First-principles data

With HISS+SOC, we obtain for a (001)-oriented surface of orthorhombic Au2I4RbTl [I222] (film 8.7 angstroms in thickness) a calculated direct band gap of 3.521 eV.
Calculations on a (100)-oriented surface of monoclinic Se3Sn [P2_1/m] (film 5.6 angstroms in thickness) with HSE06 (remark: doubtful: it includes the strain energy of another functional's geometry) yield a surface energy of 0.0 J m-2.